Calculated properties

## CsCl-type NiAl Σ5(210)[001] STGB decorated with C interstitials, areal solute density 5.45 atoms/nm²
r²SCAN results
remark: the solute changed the boundary's structure
nearest-neighbor C-Ni distance (shortest): 2.00 Å
nearest-neighbor C-Al distance (shortest): 2.22 Å
Bader charge on the carbon solute: -1.60 e
normal expansion relative to the clean grain boundary: 0.11 Å